First-principles data

At the r²SCAN+rVV10 level, Ca2LaN2 in R-3m shows a calculated density of 3.72 g/cm^3, an energy relative to competing phases of 24 meV per atom, a crystal binding energy relative to isolated atoms of 4.82 eV atom⁻¹ and a DOS(EF) of 0.16 per eV per atom.
According to r²SCAN+U, Ca10Ti9H4O26 in Pm has a calculated density of 3.69 g/cm^3 and an energy relative to competing phases of 39 meV per atom.
At the r²SCAN+rVV10 level, Rb4Y2CdHfO8 in Cmce shows a calculated density of 6.04 g/cm^3, an energy relative to competing phases of 19 meV per atom and a crystal binding energy relative to isolated atoms of 5.36 eV atom⁻¹.
At the DFT (r2SCAN) level, PbV2O6 in C2/m shows a calculated density of 5.18 g/cm^3 and a crystal binding energy relative to isolated atoms of 5.55 eV atom⁻¹. Experimentally, PbV2O6 (Pnma) has a density of 5.88 g/cm³.
At the DFT (r2SCAN) level, LiFeO2 in C2/m shows a calculated density of 4.30 g/cm^3, an energy relative to competing phases of 79 meV per atom and a crystal binding energy relative to isolated atoms of 4.83 eV atom⁻¹. As measured, LiFeO2 (cubic, Fm-3m) has a density of 4.368 g/cm³ (single crystal).
At the DFT (r2SCAN) level, Ti3TaC4 in I4/mmm shows a calculated density of 7.44 g/cm^3, an energy relative to competing phases of -3 meV per atom, a crystal binding energy relative to isolated atoms of 7.53 eV atom⁻¹ and a DOS(EF) of 0.22 per eV per atom.
At the DFT (r2SCAN) level, NbPd2 in Immm shows a calculated density of 10.87 g/cm^3, an energy relative to competing phases of -34 meV per atom, a crystal binding energy relative to isolated atoms of 5.31 eV atom⁻¹ and a DOS(EF) of 0.58 per eV per atom.
According to DFT-LDA, TaPd2Pt in I4/mmm has a calculated density of 16.56 g/cm^3, an energy relative to competing phases of 23 meV per atom and a DOS(EF) of 0.38 per eV per atom.
At the DFT (r2SCAN) level, Mn4Fe6Hg3 in P-4m2 shows a calculated density of 9.73 g/cm^3, an energy relative to competing phases of 75 meV per atom, a crystal binding energy relative to isolated atoms of 3.18 eV atom⁻¹ and a DOS(EF) of 0.66 per eV per atom.
According to DFT (r2SCAN), AlTiO3F in P42/m has a calculated density of 3.98 g/cm^3, an energy relative to competing phases of 62 meV per atom and a crystal binding energy relative to isolated atoms of 6.33 eV atom⁻¹.
According to DFT (r2SCAN), Mg12TeS11 in P2/m has a calculated density of 2.92 g/cm^3 and a crystal binding energy relative to isolated atoms of 3.89 eV atom⁻¹.
According to DFT (r2SCAN), Cs11Sb3O13 in P1 has a calculated density of 4.40 g/cm^3, an energy relative to competing phases of 37 meV per atom and a crystal binding energy relative to isolated atoms of 3.54 eV atom⁻¹.